DFT results

Task: estimate the PET-OMAD-S (machine-learned potential) result for ordered GeS1.75Se0.25 (R3m).
Answer: E_form -0.3 eV per atom

Task: estimate the GGA-PBEsol result for L10 NiFe (P4/mmm) (relaxed from Cmmm).
Answer: density of states within about 0.2 eV of the Fermi energy 0.631 states/eV per atom, mean magnitude of the group velocity on the Fermi surface 4.585 10⁵ m/s, spin polarisation near the Fermi level -29.99 %, maximum local spin moment 2.517 Bohr magnetons and relative total energy (P-6m2 phase taken as zero) -68.27 meV/atom
Measurements on Fe0.5Ni0.5 (alloy, Fm-3m) find an ordered moment of 2.54 μB (single crystal, for Fe, 300 K, disordered, neutron scattering).

Q: What does GGA-PBE give for TiNbRu2 intermetallic (Pmma) (ε_biax = +2% in the (001) plane)?
A: The longest Ru–X distance (X = first-shell neighbor) is 3.141 angstrom and the strain perpendicular to the (001) plane is -2.013 %.

Task: estimate the HSE result for ordered In0.5Ga0.5P0.5As0.5 (P3m1) (ε_biax = -1.2% in the (0001) plane).
Answer: computed direct gap Eg,dir 0.718 eV